Simulation summary

transition-state theory on HSE06-D3(BJ)//r2SCAN+rVV10 run on amorphous SiO2 with 4.1 OH/nm², RuO4 adsorbed on a full inhibitor layer of octylphosphonic acid (bound by OctPO3H2 + OH* → PC8H18O3* + H2O; 4.1 per nm²), 1.45 nm² cell, gas at 10 Pa (remark: not checked against measurements; one patch of a glass that a learned potential made; the slab has a lower form; with estimated vibrations) finished: log10 of the equilibrium fractional coverage by the intact molecule at 250 °C, ignoring reactions = -6.2
transition-state theory on r2SCAN+rVV10 run on clean Ru(0001), HfCl4 adsorbed on a full inhibitor layer of pentanenitrile (bound by BuCN → C5H8N* + ½ H2; 2.5 per nm²), less one molecule per cell,, 1.57 nm² cell, gas at 10 Pa (remark: not checked against measurements; with estimated vibrations) finished: log10 of the equilibrium fractional coverage by the intact molecule at 250 °C, ignoring reactions = 0.0
transition-state theory on optB88-vdW//r2SCAN+rVV10 run on amorphous Si3N4, surface groups: 4.3 NH2/nm² + 4.3 NH/nm², MoO2Cl2 adsorbed on a full inhibitor layer of butyltrihydroxysilane (bound by Si(nBu)(OH)3 + NH2* → SiC4H11O3* + NH3; 3.4 per nm²), less one molecule per cell,, 1.16 nm² cell, gas at 10 Pa (remark: not checked against measurements; one patch of a glass that a learned potential made; the reference layer relaxed to a lower form; the slab has a lower form; with estimated vibrations) finished: log10 of the equilibrium fractional coverage by the intact molecule at 400 °C, ignoring reactions = -4.1
transition-state theory on optB88-vdW//r2SCAN+rVV10 run on clean Mo(110), MoOF4 adsorbed on a full inhibitor layer of (dimethylamino)trimethylsilane (bound by SiMe3(NMe2) → SiC5H14N* + ½ H2; 2.0 per nm²), 1.54 nm² cell, gas at 10 Pa (remark: not checked against measurements; the inhibitors move aside, over an unknown barrier; with estimated vibrations) finished: log10 of the equilibrium fractional coverage by the intact molecule at 400 °C, ignoring reactions = 0.0
transition-state theory on optB88-vdW//r2SCAN+rVV10 run on amorphous HfO2 with 6.7 OH/nm², (cyclopentadienyl)tris(dimethylamido)hafnium adsorbed on a full inhibitor layer of acetylacetone (enol) (bound by Hacac + OH* → C5H7O2* + H2O; 3.3 per nm²), 1.19 nm² cell, gas at 10 Pa (remark: not checked against measurements; one patch of a glass that a learned potential made; with estimated vibrations) finished: log10 of the equilibrium fractional coverage by the intact molecule at 250 °C, ignoring reactions = -6.5
transition-state theory on r2SCAN+rVV10 run on clean W(110), bis(cyclopentadienyl)dimethylhafnium adsorbed on a full inhibitor layer of 3-hexyne (bound by hexyne → C6H9* + ½ H2; 3.4 per nm²), 1.48 nm² cell, gas at 10 Pa (remark: not checked against measurements; with estimated vibrations) finished: log10 of the equilibrium fractional coverage by the intact molecule at 250 °C, ignoring reactions = -8.7
transition-state theory on rev-vdW-DF2//r2SCAN+rVV10 run on amorphous WO3 surface bearing 4.1 OH groups per square nanometer, a model of the native oxide on W metal, MoCl5 adsorbed, 1.46 nm² cell, gas at 10 Pa (remark: not checked against measurements; one patch of a glass that a learned potential made) finished: log10 of the equilibrium fractional coverage by the intact molecule at 250 °C, ignoring reactions = -3.5
transition-state theory on r2SCAN+rVV10 run on clean Cu(111), tricarbonyl(trimethylenemethane)ruthenium adsorbed on a full inhibitor layer of aniline (bound by aniline → C6H6N* + ½ H2; 5.4 per nm²), 1.48 nm² cell, gas at 10 Pa (remark: not checked against measurements; with estimated vibrations) finished: log10 of the equilibrium fractional coverage by the intact molecule at 250 °C, ignoring reactions = -10.9
transition-state theory on rev-vdW-DF2//r2SCAN+rVV10 run on amorphous InGaZnO4 with 6.9 OH/nm², butanethiol adsorbed, 1.16 nm² cell, gas at 10 Pa (remark: not checked against measurements; one patch of a glass that a learned potential made; the slab has a lower form) finished: log10 of the equilibrium fractional coverage by the intact molecule at 250 °C, ignoring reactions = -6.6
transition-state theory on rev-vdW-DF2//r2SCAN+rVV10 run on amorphous Al2O3 with 7.2 OH/nm², bis(ethylbenzene)molybdenum adsorbed on a full inhibitor layer of aniline (bound by aniline + OH* → C6H6N* + H2O; 4.5 per nm²), less one molecule per cell,, 1.11 nm² cell, gas at 10 Pa (remark: not checked against measurements; one patch of a glass that a learned potential made; the slab has a lower form; with estimated vibrations) finished: log10 of the equilibrium fractional coverage by the intact molecule at 250 °C, ignoring reactions = -7.9
transition-state theory on optB88-vdW//r2SCAN+rVV10 run on amorphous Ta2O5 with 4.7 OH/nm², bis(ethylcyclopentadienyl)ruthenium adsorbed on a full inhibitor layer of butanethiol (bound by BuSH + OH* → C4H9S* + H2O; 3.1 per nm²), less one molecule per cell,, 1.27 nm² cell, gas at 10 Pa (remark: not checked against measurements; one patch of a glass that a learned potential made; the slab has a lower form; with estimated vibrations) finished: log10 of the equilibrium fractional coverage by the intact molecule at 250 °C, ignoring reactions = 0.0
transition-state theory on ωB97M-V//r2SCAN+rVV10 run on amorphous TiO2 with 4.1 OH/nm², TiCl4 adsorbed, 1.46 nm² cell, gas at 10 Pa (remark: not checked against measurements; one patch of a glass that a learned potential made; the adsorbed molecule has a nearly broken bond) finished: log10 of the equilibrium fractional coverage by the intact molecule at 250 °C, ignoring reactions = -0.1